Simulation summary

DFT (r2SCAN) gives a titanium–strontium defect pair (Ti(Hf)–Sr(Hf)) in ferroelectric orthorhombic HfO2 (ground-state structure at each charge state q) (remark: the pair may not be bound; its two charges lie on unlike sites or axes; not checked against measurements) a transition level ε(2-/3-) measured from the VBM of 3.68 eV, a pressure coefficient of the (-2/-3) transition level relative to the valence band maximum of 24 meV/GPa and a linear pressure coefficient of E_CBM − ε(-2/-3) of -13 meV/GPa.